DFT results

[rev-vdW-DF2] bare (100)-oriented ZrN surface, ordered monolayer of the carboxylic acid C19H38O2 (R-COOH → RCOO* + ½ H2, R = octadecyl), areal density 4.77 nm⁻², 1-molecule supercell (remark: this kind of calculation missed its lab check; such tilts were far too large): chain tilt with respect to the substrate normal = 29 °
[TASK] near-interfacial oxygen vacancy in the HfO2/GaAs(110) system, a-HfO2, 2.0 Å from interface 1 = upper GaAs(110) surface in contact with HfO2, 3×Hf coordination (remark: one site in one model; a lower structure may be missing; the same calculation in HSE06 missed its lab check): effective U for charge state +1 = 0.23 eV
[r2SCAN] O at an interstitial site in amorphous In-Zn oxide (In:Zn = 2:1 at. ratio), site average, EF at the conduction-band edge, referenced to ½O2 (remark: a learned potential made the glass; not checked against measurements, and a related check on crystals missed): defect formation energy E^f[X^q] for q = -2 = -0.39 eV
[r2SCAN] diniobium nitride (P-31m), vacancy-assisted Cd migration, Nb-site substitutional–vacancy pair, vacancy also on the Nb site: Q_Bader(Cd), lowest-energy state = 0.15 e, local magnetic moment on Cd in the most stable configuration = 0 Bohr magnetons, defect relaxation volume in the ground state = -1.0 Å^3, closest Cd-N contact in the lowest-energy structure = 2.35 Å, closest Cd-Nb contact in the lowest-energy structure = 2.88 Å
[HSE06 on r2SCAN geometries] am-InGaZnO4, O atom (bonded to 2 In and 1 Ga; 3.34 Å from the defect) at an O vacancy with one H 3.4 Å away (charge -1; as H on metal; the missing O was bonded to 3 In and 1 Ga; the metals nearest to the vacant site are Ga at 1.5 Å, Zn at 1.9 Å, Ga at 2.2 Å, Zn at 3.2 Å and Ga at 3.3 Å) (remark: such values missed their lab check; a learned potential made the glass; metals trap two of the electrons, and in HSE06 such forms are almost never as stable as charge +1): oxygen-17 quadrupolar coupling C_Q = 5.62 MHz
[r2SCAN] amorphous 2:1:2 indium-gallium-zinc oxide, O atom (bonded to 2 In and 1 Zn; 2.80 Å from the defect) at an O vacancy (charge +2; the missing O was bonded to 2 In, 1 Ga and 1 Zn; nearest metals Ga at 1.6 Å, Zn at 2.1 Å, In at 2.6 Å, In at 2.8 Å and Zn at 3.4 Å) (remark: such values missed their lab check; a learned potential made the glass): oxygen-17 quadrupolar coupling C_Q = 6.03 MHz, EFG asymmetry parameter η = 0.41
[LDA] antipolar orthorhombic (Pbca) Hf0.5Zr0.5O2 co-doped with 9.38 cat.% Sc and 9.38 cat.% V, zero stress, one Hf13Zr13Sc3V3O64 special quasirandom structure (SQS) (remark: not checked against measurements): minimum pseudocubic lattice parameter = 4.922 Å, pseudocubic lattice parameter bpc, with apc ≤ bpc ≤ cpc = 4.984 Å, pseudocubic long-axis length = 5.155 Å
[PBEsol] single Co adatom on 1 ML pseudomorphic Ru/Ta(110) (remark: not checked against measurements; it's partly embedded in the top layer; functionals disagree on its spin; the clean slab's structure differs between functionals; the added element's arrangement is assumed): energy barrier for the exchange mechanism with a surface atom = 0.634 eV
[LAK ΔSCF on r2SCAN geometries] amorphous indium gallium oxide with an atomic In:Ga ratio of 1:2, Ga atom (neighbours O at 1.86, 1.88 and 1.94 Å; H at 1.54 Å; nearest metal Ga at 3.12 Å; 1.54 Å from the defect) at interstitial H (charge -1; as H on metal; nearest metals Ga at 1.5 Å, Ga at 2.5 Å, Ga at 3.0 Å, Ga at 3.1 Å and Ga at 3.3 Å) (remark: not checked against measurements; a learned potential made the glass; usually not the lowest form at this charge; without the cell's charged background, about 0.2 eV higher per unit of positive charge): Ga 2p core-level shift (CLS) from the mean Ga binding energy in the pristine film = -0.34 eV
[r2SCAN on HSE06 geometries] argutite (germania), nearest-neighbor Al(Ge)–Al(Ge) pair, charge 0, spin 1, about Cs symmetry, nucleus: Al with 6 O at 1.85 to 2.02 Å, part of the defect, 2.02 Å from the atom with the most spin: aluminum-27 nuclear quadrupole coupling eQV_zz/h = -4.54 MHz, net spin within the atom's Voronoi cell = -0.008 electrons
[r2SCAN+rVV10 on rescaled rev-vdW-DF2 geometries] one Ag atom replacing an Ti atom in the topmost plane of the C54-TiSi2(131) surface terminated by both Si and Ti, a < b < c setting (remark: the same calculation in rev-vdW-DF2 missed its lab check on pure metals): substitution energy E_sub (Ag on the Ti site, elemental solid reference states) = 1.19 eV, energy of segregation from the corresponding site 4.6 Å deep to this site (negative if favorable) = -2.09 eV
[LC-ωPBE-D3(BJ)/SMD//B3LYP-D4 with no outer waters] aqueous conversion of [VO(H3SiO4)2(H2O)3]⁺ (distorted octahedral, singlet, ligand bound by 2 O, protonated at O ×6) to [VO(H3SiO4)2(H2O)2]⁺ (square pyramidal, singlet, ligand bound by 2 O, protonated at O ×6), balanced by liquid water; ligand, in any protonation state: silicate (remark: not checked against measurements): ΔG° at 25 °C = 10.6 kJ mol⁻¹
[r2SCAN+rVV10] amorphous SiO2 with 4.1 OH per nm², O atom (in C2H7O2Si; bonded to H and Si; donating an H bond to O) of the adsorbed product of the step O-SiMe(OMe)2* + H2O → O-SiMe(OH)(OMe)* + MeOH (earlier: SiMe(OMe)3 binds at O-H and loses OMe as MeOH), coverage 0.69 per nm² (remark: one small patch, and a learned potential made the glass; the surface is metastable, as it has a lower form; the product may have lower forms): O-H bond distance = 0.97 Å, O-Si bond distance = 1.62 Å, d(H···O) of the donated H-bond = 1.89 Å, vertical offset Δz from the highest non-H atom of the pre-adsorption surface = 1.1 Å
[HSE06 ΔSCF on r2SCAN geometries] corundum (aluminum oxide), nearest-neighbor Zr(Al)–N(O) pair, charge 0, atom: Al with 1 N at 1.84 Å and 5 O at 1.86 to 2.01 Å, 1.8 Å from the defect (remark: such values missed their lab check, which had only other elements): Al 2p core-level binding energy shift from the defect-free crystal = -0.56 eV
[DD-RSH-CAM] WO3 (P21/c), interstitial Ru (remark: a lower state may be missing; a less sure level; less sure for a partly filled d or f shell; this method missed its lab check): ε(4+/5+) − Ev = 1.74 eV, Ec − ε(4+/5+) = 2.12 eV, ε(3+/4+) − Ev = 2.53 eV, Ec − ε(3+/4+) = 1.33 eV, ε(2+/3+) − Ev = 3.08 eV, Ec − ε(2+/3+) = 0.78 eV
[r2SCAN+rVV10] ZrO2:In (Pca2₁, 6.25% cation-site substitution, 1.56% of O sites vacant for charge balance), (111)-oriented film at 0% epitaxial strain, biaxial, one Zr30In2O63 special quasirandom structure, uniform switching through the t-phase: average relative displacement of anions and cations on polarization reversal = 0.543 Å, mean effective charge of an anion over its switching displacement = -1.97 e
[r2SCAN with a full core hole] amorphous 3:1:1 indium-gallium-zinc oxide, O atom (neighbours In at 2.12 Å (which has 4 O), In at 2.13 Å (4 O), In at 2.28 Å (6 O), In at 2.40 Å (6 O); 2.31 Å from the defect) at an O vacancy (charge +2; the missing O was bonded to 2 In and 2 Zn; nearest metals Zn at 2.1 Å, In at 2.2 Å, In at 2.4 Å, Zn at 3.1 Å and In at 3.8 Å), 1 eV smearing, energy calibration from the experimental ZnO peak position (remark: not checked against measurements; a learned potential made the glass): O K-edge XANES peak height (absolute cross section, peak 1 of 3) = 1.11 Mb, X-ray absorption cross-section σ at the 2nd of 3 O K-edge peaks = 0.73 Mb, O K-edge XANES peak cross-section (peak 3 of 3) = 0.71 Mb
[TASK] O_i near Al2O3/Ga-terminated GaAs(001), 6.2 Å into the amorphous Al2O3 from interface 1, the upper cation-terminated (001) face of GaAs against Al2O3, bonded to 1 Al + 1 O at charge 0, bonded to 3 Al at charge -2 (remark: one site in one model; shallow levels aren't counted; the defect moves or rebonds away from this site; its depth differs with its charge): charge state with the lowest formation energy at every Fermi level in the GaAs gap = -2 e
[r2SCAN] amorphous gallium zinc oxide with an atomic Ga:Zn ratio of 1:2, Ga atom (bonded to 4 O; 3.57 Å from the defect) at an O vacancy with one H 4.0 Å away (charge -1; as H on metal; the missing O was bonded to 1 Ga and 2 Zn; the metals nearest to the vacant site are Zn at 1.4 Å, Zn at 1.7 Å, Ga at 2.1 Å, Ga at 3.1 Å and Zn at 3.2 Å) (remark: such values missed their lab check; a learned potential made the glass; metals trap two of the electrons, and in HSE06 such forms are almost never as stable as charge +1): C_Q(⁷¹Ga) = 10.7 MHz, EFG asymmetry parameter η = 0.78
[PBEsol on r2SCAN geometries] Ru2Al3 (I4/mmm), In(Ru) defect (remark: not checked against measurements): In impurity formation energy, referenced to bulk In and bulk Ru = 2.34 eV
[r2SCAN-D4/SMD//B3LYP-D4] rupture of the Si-N bond of Si(NH2)3-N(SiH3)2 (cluster model of silicon nitride) in aqueous solution by H2O2 with its O-O bond kept, 3 extra explicit H2O, [etchant] = 1 M, associative pathway (remark: this method missed its lab check; no saddle was found, so a constrained structure stands in for it): ΔG(TS4) vs. separated reactants (Si–N cleavage, 25 °C) = 36.6 kJ mol⁻¹
[RPBE//rev-vdW-DF2] the reaction Rh(CH2CHCH2)(CO)2* → Rh(CO)2* + CH2CHCH2* on Al/Rh-terminated RhAl(110) precovered with 5.9 CH3 per nm², 1.01 nm² cell (remark: the barrier may be too high, as the path starts above the reactants' lowest state; the layer rearranges into a higher form than its reference, and a lower one may exist; the saddle is mainly another motion than the bond's breaking; the reactant is unbound in this method, so this means little): activation barrier relative to the adsorbed reactant = 2.11 eV
[TASK on r2SCAN+rVV10 geometries] orthorhombic (Pca2_1) ZrO2(001) ferroelectric capacitor with N-terminated ZrN(111) electrodes at zero bias, 8 cation planes thick, rock-salt ZrN strained to fit the film, single domain, polarization counted from cubic fluorite (remark: not checked against measurements; the electrode is strained by up to 6.2%; an electrode reconstructed; an interface reacted): out-of-plane electric field Ez inside the film (negative if antiparallel to P) = -4.2 MV/cm
[B2GP-PLYP-D3(BJ)//ωB97X-D3(BJ)] gas-phase dissociation Sc(NEtMe)2(OH) → Sc(NEtMe)2 + OH (remark: not checked against measurements): bond strength (BDE, 0 K) = 5.57 eV